Simulation summary

Ce-doped antipolar orthorhombic Pbca ZrO2 with 12.5% of the cation sites occupied by Ce, on a (001) polar-phase template at +2% epitaxial strain, in its own energetically favored orientation, one Zr28Ce4O64 quasirandom configuration
functional: r²SCAN+rVV10
average QTAIM atomic charge of Ce: 2.41 e
average QTAIM atomic charge of Zr: 2.69 e
average QTAIM atomic charge of O: -1.33 e